HCl on the (110) surface of molybdenum was studied in rev-vdW-DF2 (remark: some starts fell apart, so it may be short-lived), where its minimum adsorbate–surface Cl–Mo distance equals 2.67 Å and its d(Cl–H) in the adsorbate equals 1.31 Å.